Computed values

compound; system; functional; remark; core-level Hf 4f7/2 binding energy (from the vacuum level of the adsorbate-free surface, calibrated to one measured line) [eV]
fluorine-terminated m-HfO₂(001) with a bridging F density of 7.6 nm⁻²; "surface Hf atom (bonded to 4 O and 2 F, and to O of the adsorbate; 1.1 Å below the adsorbate-free surface's top heavy atom; one of 2 alike) beside intact adsorbed Mo(CO)6, adsorbate coverage of 0.95 per nm²"; PBEsol ΔSCF on r²SCAN+rVV10 geometries; "its lab check passed, but had no case like this; one of several forms of this termination; the surface is metastable, as it has a lower form; its calibration, in a metal, may not carry over; less sure for a transition metal in a compound"; 22.29